DFT results

Task: estimate the r2SCAN+rVV10 result for the reaction O-H* + Mo(NtBu)2(NMe2)2 → O-Mo(NtBu)2(NMe2)* + HNMe2 (Mo(NtBu)2(NMe2)2 = bis(tert-butylimido)bis(dimethylamido)molybdenum) at a full inhibitor layer of trimethoxy(propyl)silane (bound by Si(nPr)(OMe)3 + H* → SiC5H13O2* + CH4O; 2.8 per nm²), less one molecule per cell, on amorphous SiO2 with 4.1 OH per nm² (1.45 nm² cell) (remark: one patch of a glass that a learned potential made; the slab has a lower form).
Answer: Bader charge of the reacting O atom at the transition state -1.57 e, Bader charge of the reacting H atom at the transition state 0.55 e, Bader charge of the reacting Mo atom at the transition state 2.26 e and Bader charge of the reacting N atom at the transition state -1.18 e

Q: What does r2SCAN+rVV10 give for the reaction O-H* + MoCl5 → O-MoCl4* + HCl at a full inhibitor layer of 1,2,4-triazole (bound by triazole + OH* → C2H2N3* + H2O; 2.7 per nm²), less one molecule per cell, on amorphous Al2O3 with 7.2 OH per nm² (1.11 nm² cell) (remark: one patch of a glass that a learned potential made; the slab has a lower form)?
A: The Bader charge of the reacting O atom at the transition state is -1.21 e, the Bader charge of the reacting H atom at the transition state is 0.56 e, the Bader charge of the reacting Mo atom at the transition state is 2.20 e and the Bader charge of the reacting Cl atom at the transition state is -0.64 e.